WC gives the potassium nickel lead oxide K2NiPbO4 (P2/m) (spins ferromagnetic) a net magnetic moment of 0.2 μB/atom.
r²SCAN gives the lutetium scandium indium nitride Lu2ScInN (P4/mmm) (on the lattice of Y2ScInN) an elastic constant C33 of 170.2 GPa, an elastic constant C44 of 74.39 GPa, a Poisson's ratio (Hill average) of 0.174, a longitudinal speed of sound in a polycrystal of 4.516 km/s, a transverse speed of sound in a polycrystal of 2.838 km/s and an elastic Debye temperature of 338.2 K.
SevenNet-0 (machine-learned potential) predicts that intermetallic Zr2Ni3 (Cmce) has a volume of 16 Å³/atom.
PBEsol predicts that GaInPSb (P222_1) (+3% biaxial strain in the (001) plane, other dimensions held) has an energy relative to the unstrained cell of 17.82 meV/atom and a mean in-plane stress, positive in tension of 3.394 GPa.
HSE06 gives Hf3Fe2Ni (I4/mmm) (I4/mmm order with 56% unlike pairs) a density of states within about 0.4 eV of the Fermi level of 0.444 states/eV per atom.
PET-OMat-S+D3(BJ) (machine-learned potential) predicts that Mg2Cd5S6Se (R3m) has an elastic constant C44 of 14.23 GPa, a Poisson's ratio (Hill average) of 0.367, a longitudinal speed of sound in a polycrystal of 4.317 km/s, a transverse speed of sound in a polycrystal of 1.976 km/s and an elastic Debye temperature of 227.3 K.
LDA predicts that GdRbSeS (P2/m) has a net magnetic moment of 1.8 μB/atom.
PET-OMAD-S (machine-learned potential) predicts that Cu2BaGeS4 (I222) has a lowest optical phonon at the zone centre (negative if imaginary) of -38.00 cm⁻¹.
r2SCAN+SOC predicts that intermetallic MgTaRh2 (Fm-3m) has a density of states within about 0.2 eV of the Fermi level of 0.713 states/eV per atom.
SevenNet-l3i5 (machine-learned potential) predicts that Zr4N3O (Cmmm) has a formation energy of -1.9 eV/atom.
PBEsol predicts that MgHgZn2TeSe3 (P1) has a volume of 26 Å³/atom.
SG4 predicts that the sodium silver thallium fluoride Na2AgTlF6 (R3) (at 7.5 GPa) has a calculated band gap of 1.0 eV.
HSE06 gives BiBaSe2F (P4/nmm) a volume of 27 Å³/atom.
HSE06 predicts that Al4Se4TeS (Pmm2) (-1.5% biaxial strain in the (100) plane) has a calculated band gap of 3.2 eV.
r²SCAN gives the cesium copper cobalt fluoride Cs2CuCo3F12 (R-3m) a largest spin moment on one atom of 3.110 μB.
r2SCAN+rVV10 predicts that Sc6SeTe8 (P3m1) has a formation energy of -1.4 eV/atom.
PET-MAD-S 1.6 (machine-learned potential) predicts that the titanium silver germanide TiAgGe2 (P4/nmm) has a bulk modulus of 106 GPa.
MACE-MPA-0 (machine-learned potential) gives the cobalt silicide Co3Si (P6_3/mmc) (+1.5% uniaxial strain along [1-100]) an energy relative to the unstrained cell of 1.442 meV/atom and a uniaxial stress, positive in tension of 2.875 GPa.
PBEsol+DMFT gives the vanadium telluride V3Te4 (C2/m) (+4.5% shear strain between [100] and [010]) a largest lasting moment of a d shell in the paramagnet of 2.345 μB and a largest instantaneous moment of a d shell of 2.767 μB.
r²SCAN gives HgMg4Se2Te3 (R3m) (-1.6% uniaxial strain along [11-20]) a volume of 31 Å³/atom.
PET-OMat-S (machine-learned potential) gives Hg4MgS2Se3 (R3m) a shear modulus (Hill average) of 15.48 GPa, a Young's modulus (Hill average) of 41.58 GPa, an elastic constant C11 of 70.35 GPa, an elastic constant C12 of 33.32 GPa, an elastic constant C13 of 29.09 GPa and an elastic constant C33 of 74.87 GPa.
r²SCAN predicts that Sn3Pb4Se2Te5 (R3m) (remark: doubtful: the cell may not be fully relaxed) has a mean distance to the nearest neighbour of 3.148 Å, a shortest distance from Sn to its first shell of neighbours of 3.032 Å and a longest distance from Sn to its first shell of neighbours of 3.213 Å.
r²SCAN gives the francium lithium mercury sulfide FrLiHgS2 (I-4m2) a mean electron effective mass of 0.21 m_e.
PBEsol gives intermetallic AuCuZn2 (Pmmn) (-2.4% biaxial strain in the (001) plane) (remark: without LO-TO splitting) a highest zone-center phonon frequency of 222 cm-1.
LDA gives the iron germanide Fe4Ge (I4/m) (spins parallel) a net magnetic moment of 1.6 μB/atom.
LDA gives intermetallic MnNiSn (P6_3/mmc) (on the lattice of MnNiGe) a net magnetic moment of 0.7 μB/atom.
PBEsol gives intermetallic FeCo8 (I4/mmm) (remark: without LO-TO splitting) a highest zone-center phonon frequency of 275 cm-1.
r²SCAN predicts that the molybdenum iron boride MoFe3B4 (Cc) has a net magnetic moment of 0.8 μB/atom.
BLYP+D3 predicts that Ag2RbCsSSe (Amm2) has a calculated smallest direct gap of 1.730 eV.
SevenNet-0 (machine-learned potential) predicts that the zirconium iron boride ZrFe2B4 (Immm) (remark: without LO-TO splitting) has a highest zone-center phonon frequency of 758 cm-1.
SevenNet-l3i5 (machine-learned potential) predicts that Rb2PdF3I (Amm2) has a volume of 25 Å³/atom.
optPBE-vdW gives the scandium vanadium telluride Sc7V2Te2 (Imm2) (remark: doubtful: it includes the strain energy of another functional's geometry) a formation energy of -0.3 eV/atom.